Formula; Case; Method; Remark; Al-C bond length within the adsorbate [Å]; C-C bond length within the adsorbate [Å]
Al(C2H5)3 adsorbed on the N(CH3)2-precovered Al-terminated Al3Ta(110) surface (2.9 N(CH3)2/nm²); simulation cell of 1.4 nm² in the surface plane; rev-vdW-DF2; it may split as it lands; 1.98; 1.54